Computed values

We ran r2SCAN on an O atom (bonded to 1 In and 2 Ga; 3.48 Å from the defect) at interstitial H (charge -1; as a hydroxyl; nearest metals Zn at 2.4 Å, Ga at 2.4 Å, Ga at 2.5 Å, In at 2.7 Å and Zn at 2.7 Å) in amorphous InGaZnO4 (cooled at 270 K/ps) (remark: such values missed their lab check; a learned potential made the glass; the structure isn't a minimum in HSE06; it may ionize in a larger cell; metals trap two of the electrons, and in HSE06 such forms are almost never as stable as charge +1) and found that its quadrupole coupling C_Q of ¹⁷O is 5.59 MHz and its field-gradient asymmetry η is 0.15. We ran r2SCAN on a self-supporting film (orientation (111), thickness 0.24 nm) of Al₃Sc in Pm-3m (1 monolayer) (remark: this method missed its lab check on elements' work functions) and found that its work function is 4.27 eV. We ran PBE0-D3(BJ)//ωB97X-D3(BJ) on the gas-phase reaction HfCpCl3 + cyclo[NHSiH2NHSiH2] → Hf(NHSiH2NHSiH2Cl)CpCl2 (second reactant: a molecular model of a silazane ring of two Si; surface modeled: silicon nitride) (remark: not checked against measurements; a structure keeps a stray imaginary mode) and found that its activation enthalpy at 298 K (from separated reactants, singlet path) is -16.8 kJ/mol. We ran HSE06 + Boltzmann transport with a constant relaxation time on NbIrSi in Pnma (r2SCAN structure, axes b < a < c) (remark: the same calculation in r2SCAN missed its lab check on Hall coefficients for a constant mean free path; a component's sign depends on the scattering that is assumed) and found that its ordinary weak-field Hall coefficient at 295 K (negative if electron-like) (field along a) is -5.12 ×10⁻¹⁰ m³/C, its ordinary weak-field Hall coefficient at 295 K (negative if electron-like) (field along b) is -1.93 ×10⁻¹⁰ m³/C, its ordinary weak-field Hall coefficient at 295 K (negative if electron-like) (field along c) is -17.5 ×10⁻¹⁰ m³/C and its ordinary weak-field Hall coefficient at 295 K (negative if electron-like) (averaged over directions) is -8.18 ×10⁻¹⁰ m³/C. We ran optB88-vdW//rev-vdW-DF2 on the reaction COH* → OH* + C* on Co/Si-terminated CoSi2(110) (remark: the same calculation in rev-vdW-DF2 missed its lab check; the surface itself rearranges) and found that its activation barrier from the adsorbed reactant is 1.00 eV. We ran LDA on Ga and Lu co-doped wurtzite AlN (12.5% and 12.5% of cation sites, respectively) (unstressed single-domain crystal, disorder represented by a single Al₃₆Ga₆Lu₆N₄₈ quasirandom cell) (remark: not checked against measurements) and found that its piezoelectric constant e33 is 1.71 C/m², its piezoelectric constant e31 is -0.66 C/m², its piezoelectric constant e15 is -0.36 C/m² and its piezoelectric constant e31,f of a clamped film is -1.36 C/m². When tetrakis(dimethylamido)molybdenum adsorbed on a full inhibitor layer of (dimethylamino)trimethylsilane (bound by SiMe3(NMe2) → SiC5H14N* + ½ H2; 2.0 per nm²) on clean tungsten (110) surface (1.48 nm² periodic slab model) is calculated with rev-vdW-DF2//r2SCAN+rVV10 (remark: not checked against measurements), the molecular adsorption energy (negative if bound) is -0.53 eV. We ran RPBE//r2SCAN+rVV10 on the reaction In* + F* + CH3OH(g) → In(OCH3)* + HF(g) at a top In atom (originally bonded to 6 F) on InF₃ surface with (01-12) orientation (in-plane supercell area: 1.17 nm2) (remark: not checked against measurements) and found that its reaction energy of the ligand's uptake is 0.34 eV. When H_i in a supercell of m-HfO₂(010) between Pt(111) electrode slabs (interface #1, 1.7 Å from the electrode's outermost atomic layer, 9.4×10¹³/cm²) is calculated with r2SCAN (remark: one site in one model), the number of Bader electrons that the electrode gains from the defect is -0.26, the length of the H atom's shortest bond, to Pt is 1.59 Å and the Bader charge of the H atom is -0.28 e. We ran r2SCAN+rVV10 on Oᵢ in α-GeTe and found that its Bader charge of the O atom (defect charge 0) is -1.24 e and its Bader charge of the O atom (defect charge -2) is -1.33 e. We ran r2SCAN with semicore states on an O atom (bonded to 3 Ga at 1.85 to 1.89 Å) in glassy Ga₂O₃ (pristine structure from quench run 4) (remark: such values missed their lab check; a learned potential made the glass) and found that its quadrupole coupling C_Q of ¹⁷O is 5.52 MHz. When an antiparallel bilayer of SnSe2 in AbC CbA stacking (sites lettered from the bottom, anions in capitals) is calculated with optB86b-vdW (remark: not checked against measurements; sensitive to the choice of valence shells), the energy relative to AbC AcB stacking is 107.40 meV per unit cell and the interlayer spacing between the facing atomic planes is 3.798 Å. We ran scalar-relativistic r2SCAN on a single gas-phase pair of neutral V and Ru atoms (lowest of the calculated electronic states) and found that its highest occupied orbital energy (0.6 Å apart) is -3.17 eV, its highest occupied orbital energy (0.7 Å apart) is -2.90 eV, its highest occupied orbital energy (0.8 Å apart) is -2.92 eV, its highest occupied orbital energy (0.9 Å apart) is -3.09 eV, its highest occupied orbital energy (1 Å apart) is -3.24 eV and its highest occupied orbital energy (1.1 Å apart) is -3.30 eV. When the band of the Si-O stretch of O bonded to two Al and Si (mixed with the skeletal bend at Si bonded to two C, N and O; one mode per cell) at the reacting site after the step O-H* + SiMe2(NMe2)2 → O-SiMe2(NMe2)* + HNMe2 on hydroxylated α-Al₂O₃(0001) with a bridging OH density of 15.3 nm⁻² (slab model with a cell area of 1.4 nm²) is calculated with rev-vdW-DF2 (remark: such values missed their lab check in r2SCAN+rVV10; the product may have lower forms), the harmonic wavenumber is 888 cm-1. When the surface reaction CH₃NC_ads → CH₂NC_ads + H_ads on CoSi(100), Co/Si termination is calculated with harmonic transition-state theory on rev-vdW-DF2 (remark: this method missed its lab check on barriers), the log10 of the forward rate constant in s⁻¹ (200 °C) is 1.4, the log10 of the forward rate constant in s⁻¹ (300 °C) is 3.0, the log10 of the forward rate constant in s⁻¹ (400 °C) is 4.2 and the log10 of the backward rate constant in s⁻¹ (300 °C, per site at unit coverages) is 9.1. We ran r2SCAN+rVV10 on the reaction Si-O + HCl → Si-Cl + H-O of one molecule with one Si-O bond in hybrid organosilica glass (SiCOH) with CH₂ substituted for one in four bridging oxygens (simulation cell Si₃₂C₁₆O₄₈H₃₂) (one site picked for a low-lying TS, d(Si–O) = 1.63 Å, ∠Si–O–Si = 130°, attacked Si bound to 3 O + 1 C, leaving O to 2 Si) (remark: the glass is a bond-switching model; the attacked bond doesn't fully break) and found that its calculated gap of the cell at Γ (at the transition state) is 5.35 eV and its calculated gap of the cell at Γ (in the product) is 5.28 eV. When V_Hf in ordered Hf₀.₅Zr₀.₅O₂ in Pc (polar orthorhombic phase, Hf and Zr in alternate (001) planes, charge -3, spin 1/2, about C1 symmetry, nucleus: O with 2 Zr at 2.15 to 2.31 Å, 2 Hf at 2.16 to 2.26 Å and 1 O at 2.20 Å, 2.2 Å from the atom with the most spin) is calculated with DD-PBE0 on HSE06 geometries (remark: this charge is never the stable one), the isotropic ¹⁷O hyperfine coupling a is -52.7 MHz, the axial ¹⁷O hyperfine coupling b (A∥ = a + 2b) is -30.5 MHz, the quadrupole coupling eQVzz/h of ¹⁷O is -2.45 MHz and the net spin on the atom (in its Voronoi cell) is 0.179 electrons. When a surface Al atom (bonded to 6 Ru and 2 Al, and to 2 F of the adsorbate; 0.2 Å above the adsorbate-free surface's top heavy atom) beside reacted SF6 (split into F3S (on Ru), 2 × F (on Al and Ru) and F (on Al)) on clean RuAl(110) surface (adsorption density 1.00 nm⁻²) is calculated with r2SCAN ΔSCF on r2SCAN+rVV10 geometries (remark: its lab check passed, but had no case like this; its calibration, in a metal, may not carry over; other products may be lower), the core-level Al 2p3/2 binding energy (from the Fermi level, calibrated to one measured line) is 73.04 eV. When SiMe3(NEt2) adsorbed on amorphous SiO2 with 4.1 F per nm² (intact molecule, surface coverage 0.69 nm^-2) is calculated with r2SCAN+rVV10 (remark: not checked against measurements; one small patch, and a learned potential made the glass; the surface is metastable, as it has a lower form), the adsorption energy (negative if bound) is -0.65 eV. We ran HSE06 on H_i defect in amorphous In-Ga-Zn oxide, cation ratio In:Ga:Zn = 2:1:3 (sample-averaged value) (remark: a learned potential made the glass; not checked against measurements; the RPA puts such levels lower in energy) and found that its transition level below conduction band (+1/-1, between each charge's most stable site, counting only the hydride at -1) is -1.00 eV. When the rupture of the Si–N linkage of SiF₃–NH₂ (a molecular model of silicon nitride) on reaction with the F⁻ ion in water (explicit solvation by 3 further H2O, 1 mol dm⁻³ etchant, by an associative mechanism) is calculated with ωB97M-V/SMD//B3LYP-D4 (remark: this method missed its lab check), the Gibbs energy of the product complex relative to the separated reactants (25 °C) is -57.6 kJ/mol. When CH₃NH₂ on the silicon-terminated PtSi(011) surface, Miller index referred to axes b < a < c is calculated with detailed balance with unit sticking on optB88-vdW//rev-vdW-DF2 (remark: the same calculation in rev-vdW-DF2 missed its lab check on binding energies), the log10 of the desorption rate constant in s⁻¹ (200 °C) is 1.9, the log10 of the desorption rate constant in s⁻¹ (300 °C) is 4.4 and the log10 of the desorption rate constant in s⁻¹ (400 °C) is 6.2. We ran r2SCAN on F on O's site in amorphous Ga-Zn oxide (Ga:Zn = 1:2) (at an O site originally bonded to Ga at 1.92 Å, Zn at 1.96 Å, Zn at 1.99 Å, Zn at 2.09 Å) (remark: a learned potential made the glass; not checked against measurements; one site in one model; the ion has left its site, so it's more like an interstitial near a neutral vacancy; includes a lasting rearrangement of the glass) and found that its transition level below conduction band (+1/-1) is -0.28 eV. We ran ωB97M-V//ωB97X-D3(BJ) on the gas-phase dissociation RuEt(CO) → RuEt + CO (remark: not checked against measurements; a species has a lower, rearranged form) and found that its bond dissociation energy at 0 K is 2.17 eV.